- thallium gallium diselenide (I4/mcm, no. 140), (1 0 0) facet, thickness t = 15.9 Å: MS1 VBM depth below vacuum 5.91 eV
- NbCa2N3 (C2/c, no. 15), (0 0 1) facet, thickness t = 5.3 Å: hybrid DFT (HSE06) VBM depth below vacuum 3.98 eV
- Cu2Ba2O3 (C2/m, no. 12), (1 0 0) facet, thickness t = 19.4 Å: rVV10 VBM depth below vacuum 3.52 eV
- Al4GaN2As3 (R3m, no. 160), (11-20) facet, thickness t = 3.7 Å: DFT (r2SCAN) (remark: doubtful: the cells may differ in a second way, such as a distortion that only some of them made, so their differences needn't come from the stated change) VBM depth below vacuum 5.64 eV
- CoAgCl3, neutral Cl vacancy (VCl) (site 1 of 3) in a sheet, simulation box of 20 atoms: HSEsol (remark: not the ground state; doubtful) VBM depth below vacuum 7.07 eV
- MgCs2Br4 (I4/mmm, no. 139), (1 0 0) facet, thickness t = 13.4 Å: SCAN+rVV10 VBM depth below vacuum 5.67 eV
- CdClI (P2_1/m, no. 11), two-dimensional (2D) nanosheet, 1-layer slab: HISS VBM depth below vacuum 7.46 eV
- Sn4PbSeTe4 (I4/mmm, no. 139), (1 0 0) facet, thickness t = 4.4 Å: DFT-PBEsol VBM depth below vacuum 4.60 eV